{"formula": "CsScH2P2O8", "sg": "P21/c", "case": "+4.5% uniaxial strain along [100]", "xc": "AM05", "calculated smallest direct gap [eV]": 4.806}
{"formula": "W2Mo2CrC5", "sg": "Amm2", "xc": "DFT-LDA", "density of states within about 0.2 eV of the Fermi level [states/eV per atom]": 0.216}
{"formula": "AgHgPS4", "sg": "I-4", "case": "on the lattice of NaHgPS4", "xc": "BEEF-vdW", "electron effective mass [electron masses]": 0.23}
{"formula": "Ca8Li6AlCd", "sg": "Cmmm", "xc": "r2SCAN meta-GGA", "formation energy [eV per atom]": -0.09}
{"formula": "Ta3NbO10", "sg": "Cm", "case": "at 4 GPa", "xc": "G0W0+BSE", "refractive index at 589 nm with excitons": 2.408}
{"formula": "FeCo2Ni", "sg": "I-4m2", "case": "+0.8% biaxial strain in the (001) plane", "xc": "GGA-PBEsol", "density of states within about 0.2 eV of the Fermi level [states/eV per atom]": 0.830, "mean Fermi velocity [10⁵ m/s]": 3.256, "spin polarisation near the Fermi level [%]": -55.95, "largest spin moment on one atom [μB]": 2.560, "magnetocrystalline anisotropy (positive for an easy axis) [meV/atom]": 0.024, "magnetocrystalline anisotropy per volume (positive for an easy axis) [MJ/m³]": 0.358}
{"formula": "CaPAsO6", "sg": "P312", "xc": "HSE06 hybrid DFT", "volume [Å³ per atom]": 10.8}
{"formula": "NaHCl2", "sg": "Pnnm", "case": "+1.5% uniaxial strain along [010]", "xc": "GGA-PBEsol", "electron effective mass [electron masses]": 0.42}
{"formula": "Ti3Pd13", "sg": "P-6m2", "xc": "r2SCAN meta-GGA", "calculated band gap [eV]": 0.00}
{"formula": "YZnSn", "sg": "P63/mmc", "case": "+0.5% biaxial strain in the (0001) plane", "xc": "HSE06 hybrid DFT", "calculated band gap [eV]": 0.00}
{"formula": "NbW2AgAl5", "sg": "C2", "case": "-0.5% biaxial strain in the (100) plane", "xc": "r2SCAN meta-GGA", "longest distance from Ag to its first shell of neighbours [Å]": 3.006, "strain normal to the (100) plane [%]": 0.578}
{"formula": "TiGe3", "sg": "Cmcm", "xc": "r2SCAN meta-GGA", "lattice constant a [Å]": 3.742, "lattice constant b [Å]": 19.00, "lattice constant c [Å]": 3.771, "density [g/cm³]": 6.582, "mean distance to the nearest neighbour [Å]": 2.559}
{"formula": "Re2SiGe", "sg": "P21", "xc": "GGA-PBEsol", "elastic Debye temperature [K]": 359.0}
{"formula": "CaScSn6", "sg": "P4/mmm", "xc": "PET-OMat-S (machine-learned potential)", "shear modulus (Hill average) [GPa]": 15.00, "Young's modulus (Hill average) [GPa]": 40.77, "elastic constant C11 [GPa]": 67.24, "elastic constant C12 [GPa]": 36.43, "elastic constant C13 [GPa]": 37.83, "elastic constant C33 [GPa]": 74.42}
{"formula": "Cu4Ru2NiAl9", "sg": "P4mm", "xc": "BEEF-vdW", "volume [Å³ per atom]": 13.7}
{"formula": "Co3Pb2Al", "sg": "I4/mmm", "xc": "PET-OMat-S (machine-learned potential)", "elastic constant C11 [GPa]": 129.5, "elastic constant C12 [GPa]": 89.57, "elastic constant C13 [GPa]": 64.64, "elastic constant C33 [GPa]": 143.9, "elastic constant C44 [GPa]": -37.77}
{"formula": "Rb2K2MgBi2", "sg": "R-3m", "case": "on the lattice of Rb2K2CdBi2", "xc": "r2SCAN meta-GGA", "electron effective mass [electron masses]": 0.18}
{"formula": "Fe3CoMnNi", "sg": "P4mm", "case": "-1.6% biaxial strain in the (001) plane", "xc": "rMS-RPBEl", "density of states within about 0.2 eV of the Fermi level [states/eV per atom]": 0.906, "spin polarisation near the Fermi level [%]": -36.20, "largest spin moment on one atom [μB]": 2.898}
{"formula": "WSe3O12", "sg": "C2", "case": "-1% uniaxial strain along [001]", "xc": "PET-MAD-S 1.6 (machine-learned potential)", "volume [Å³ per atom]": 9.6}
{"formula": "Ni3Zn", "sg": "I4/mmm", "xc": "DFT-LDA", "remark": "doubtful: it includes the strain energy of another functional's geometry", "formation energy [eV per atom]": -0.14}
{"formula": "SrBi2S6", "sg": "P-31m", "xc": "GGA-PBEsol", "density of states within about 0.2 eV of the Fermi level [states/eV per atom]": 0.456}
{"formula": "Cd5Hg3S8", "sg": "P3m1", "case": "-1.6% biaxial strain in the (11-20) plane", "xc": "HSE06 hybrid DFT", "calculated band gap [eV]": 1.23}
{"formula": "CdAsI", "sg": "P21/m", "case": "-3% biaxial strain in the (001) plane", "xc": "r2SCAN+D3(BJ)", "volume [Å³ per atom]": 32.8}
{"formula": "GaSCl", "sg": "R3m", "xc": "r2SCAN+D3(BJ)", "shear modulus (Hill average) [GPa]": 16.71, "Young's modulus (Hill average) [GPa]": 42.37, "elastic constant C11 [GPa]": 97.37, "elastic constant C12 [GPa]": 28.16, "elastic constant C13 [GPa]": 7.48}
{"formula": "Mg4Hg4S7Se", "sg": "P3m1", "xc": "r2SCAN meta-GGA", "hole mass (harmonic mean over directions) [m_e]": 0.403}
{"formula": "ZrV2SnSe8", "sg": "P-3m1", "case": "no spin", "xc": "r2SCAN+D3(BJ)", "volume [Å³ per atom]": 22.8}
{"formula": "TaSiC2", "sg": "P-4m2", "xc": "MS2", "density of states within about 0.2 eV of the Fermi level [states/eV per atom]": 0.493, "mean Fermi velocity [10⁵ m/s]": 4.191}
{"formula": "IrCo2", "sg": "P-3m1", "case": "+2.4% biaxial strain in the (0001) plane, other dimensions held", "xc": "GGA-PBEsol", "magnetic moment [μB per atom]": 0.00}
{"formula": "Hf5Ir", "sg": "C2/m", "xc": "rev-vdW-DF2", "density of states within about 0.2 eV of the Fermi level [states/eV per atom]": 1.073}
{"formula": "Ti5In3", "sg": "Cmmm", "xc": "HISS", "volume [Å³ per atom]": 18.4}
{"formula": "MgCoIrSn", "sg": "F-43m", "case": "+1.5% biaxial strain in the (110) plane", "xc": "revTPSS", "density of states within about 0.2 eV of the Fermi level [states/eV per atom]": 0.428, "mean Fermi velocity [10⁵ m/s]": 5.196, "spin polarisation near the Fermi level [%]": 38.56, "largest spin moment on one atom [μB]": 0.712}
{"formula": "Mg7CuO8", "sg": "P4/mmm", "xc": "HSE06 hybrid DFT", "formation energy [eV per atom]": -2.51}